DFT results

* Al<sub>3</sub>Sc (Pm-3m, cubic), randomly placed Ru atoms on Al sites, c = 2.9/100 per lattice site, or 4% relative to Al sites only, static ions, directional average: LDA + Kubo-Greenwood on PBEsol geometries residual resistivity 65.6 μΩ cm, residual resistivity per defect concentration 23 μΩ cm per % of sites